Simulation summary

We ran CCSD(T)//ωB97X-D3(BJ) on the formation of the In(NH2)2⁺/H⁻ ion pair in electron collisions with free InH(NH2)2 molecules (remark: not checked against measurements) and found that its thermochemical threshold energy at 0 K is 9.02 eV.
When the reaction CH* → C* + H* on Mo(110) precovered with 10.7 O per nm² (1.12 nm² cell) is calculated with harmonic transition-state theory on r²SCAN+rVV10//rev-vdW-DF2 (remark: the same calculation in rev-vdW-DF2 missed its lab check on clean surfaces' barriers; the layer rearranges into a lower form than its reference; the layer has a lower arrangement that the search missed; the layer rearranges into a higher form than its reference, and a lower one may exist), the log10 of the backward rate constant in s⁻¹ (300 °C, per site at unit coverages) is 3.2.
We ran LAK on r²SCAN geometries on an In atom (neighbours O at 2.04, 2.06, 2.18, 2.29 and 2.56 Å; nearest metal Zn at 3.03 Å; 2.84 Å from the defect) at an O vacancy holding one H (charge 0; as H on metal; the missing O was bonded to 3 In and 1 Ga; nearest metals Ga at 1.9 Å, In at 2.3 Å, In at 2.5 Å, In at 2.8 Å and In at 2.9 Å) in low-density amorphous InGaZnO4 (5.53 g/cm³) (remark: not checked against measurements; a learned potential made the glass; the isotropic part lacks core polarization; this form is never the stable one in HSE06) and found that its isotropic ¹¹⁵In hyperfine coupling is -10.3 MHz, its principal ¹¹⁵In hyperfine value (smallest in size) is 6.9 MHz, its principal ¹¹⁵In hyperfine value (middle in size) is -17.2 MHz and its principal ¹¹⁵In hyperfine value (largest in size) is -20.5 MHz.
We ran r²SCAN+rVV10 on wurtzite AlN co-doped with Ca (16.7% of cation sites) and V (8.33% of cation sites) (σ = 0, single SQS configuration, Al36Ca8V4N48) and found that its static permittivity perpendicular to c (at fixed strain) is 10.27 and its static permittivity along c (at fixed strain) is 11.76.